{"compound": "wurtzite GaN", "space_group": "P6_3mc", "system": "magnesium at the gallium position neighboring zinc at the gallium position, charge -1, spin 1/2, about C1 symmetry, nucleus: Ga with 4 N at 1.92 to 1.95 Å, 1.92 Å from the atom with the most spin, mean of 2 alike", "method": "DD-PBE0 on HSE06 geometries", "remark": "the isotropic part lacks core polarization", "isotropic hf interaction constant a of ⁶⁹Ga [MHz]": -83.4, "axial hyperfine coupling constant b of ⁶⁹Ga (with A∥ = a + 2b) [MHz]": -1.76}
{"compound": "β-Ga2O3", "system": "titanium at the gallium position neighboring interstitial hydrogen, charge +1, spin 1/2, on the Ga site with 6 O at a mean 2.00 Å, about C1 symmetry, nucleus: Ga with 4 O at 1.83 to 1.86 Å, 3.33 Å from the atom with the most spin", "method": "DD-PBE0 on HSE06 geometries", "remark": "rough, as it's sensitive to the k-mesh; the isotropic part lacks core polarization", "isotropic hf interaction constant a of ⁶⁹Ga [MHz]": 38.8, "axial hyperfine coupling constant b of ⁶⁹Ga (with A∥ = a + 2b) [MHz]": 1.48}
{"compound": "zinc-blende GaP", "system": "gold at the gallium position, charge +1, spin 3/2, about Td symmetry, nucleus: Ga with 4 P at 2.36 Å, 7.7 Å from the atom with the most spin, mean of 12 alike", "method": "DD-PBE0 on HSE06 geometries", "remark": "the ground state is unsure; the isotropic part lacks core polarization", "isotropic hf interaction constant a of ⁶⁹Ga [MHz]": 0.98, "axial hyperfine coupling constant b of ⁶⁹Ga (with A∥ = a + 2b) [MHz]": 0.61}
{"compound": "ZB GaAs", "system": "silicon at the arsenic position neighboring an arsenic-site vacancy, charge +1, spin 1/2, about Cs symmetry, nucleus: Ga with 1 Si at 2.35 Å and 2 As at 2.42 Å, 4.32 Å from the atom with the most spin", "method": "DD-PBE0 on HSE06 geometries", "remark": "this charge is never the stable one; the isotropic part lacks core polarization", "isotropic hf interaction constant a of ⁶⁹Ga [MHz]": 13.8, "axial hyperfine coupling constant b of ⁶⁹Ga (with A∥ = a + 2b) [MHz]": 12.1}
{"compound": "argutite (GeO2)", "system": "gallium at the germanium position neighboring silicon at the germanium position, charge +1, spin 1, about Cs symmetry, nucleus: Ga with 6 O at 1.87 to 2.10 Å, part of the defect, 2.1 Å from the atom with the most spin", "method": "PBEsol on HSE06 geometries", "remark": "not a gapped ground state in this method; the isotropic part lacks core polarization", "isotropic hf interaction constant a of ⁶⁹Ga [MHz]": -27.6, "axial hyperfine coupling constant b of ⁶⁹Ga (with A∥ = a + 2b) [MHz]": -0.47}